Simulation summary

When a free-standing (111) film of 5 cation layers cut from monoclinic (P21/c) ZrO2 (with 1 HF taken up on each face per 49 Å² cell) is calculated with one-shot HSE06 on r2SCAN+rVV10 orbitals and geometries (remark: this method missed its lab check; sensitive to the arrangement of H; the k-mesh can miss a band edge), the depth of the bulk valence band maximum below the average of the two surface vacuum levels is 8.38 eV.
We ran r2SCAN+rVV10 on an unsupported (100) nanosheet comprising 6 cationic layers of antipolar Pbca-HfO2 (indexed on a 10.0 × 5.2 × 5.0 Å cell, with 2 × (O added as a peroxide) on each face per 26 Å² cell) (remark: not checked against measurements; the k-mesh can miss a band edge) and found that its IP (surface with the higher vacuum level) is 8.04 eV, its ionization potential (IP) at the face with the lower vacuum level is 6.72 eV, its electron affinity referenced to the higher of the slab's two vacuum levels is 5.04 eV, its electron affinity of the surface with the lower vacuum level is 3.72 eV and its theoretical bandgap (counting any surface states) is 3.0 eV.
When a free-standing (-111) film of 5 cation layers cut from monoclinic (P21/c) Hf0.5Zr0.5O2 (Hf and Zr in alternate planes, with 2 × (O replaced by 2 F) on each face per 44 Å² cell) is calculated with one-shot HSE06 on r2SCAN+rVV10 orbitals and geometries (remark: this method missed its lab check; the k-mesh can miss a band edge), the depth of the bulk valence band maximum below the higher of the two surface vacuum levels is 9.87 eV and the ionisation potential from the bulk valence band maximum at the lower-vacuum-level face is 9.00 eV.